Calculated properties

Y5Al2As (I4/mcm) was studied in r2SCAN meta-GGA, where its permittivity at 633 nm (ε1) equals -2.8 and its permittivity at 633 nm (ε2) equals 15. Within r²SCAN+U, Sr2Ca2Mn3TiO12 (Pm) is found to have a net moment of 0.00 μB/atom. Ag3BiSe3 (R-3) was studied in r²SCAN+rVV10, where its distance to the next valence band equals 0.07 eV. Within r2SCAN meta-GGA, VCr3Pd12 (P4/mmm) is found to have a mean Bader basin volume (V) of 10.1 Å³, a mean Bader basin volume (Cr) of 10.8 Å³ and a mean Bader basin volume (Pd) of 16.1 Å³.